Compound; System; Functional; Remark; Segregation energy relative to a substitutional site in bulk Cu (negative = favorable segregation) [eV]
Al segregated at the Σ5 (310)[001] symmetric tilt grain boundary in fcc Cu; on a Cu site at a distance of 2.1 Å from the grain boundary plane, 1 solute atom per 0.81 nm² of boundary; DFT-r2SCAN; this method missed its lab check; -0.01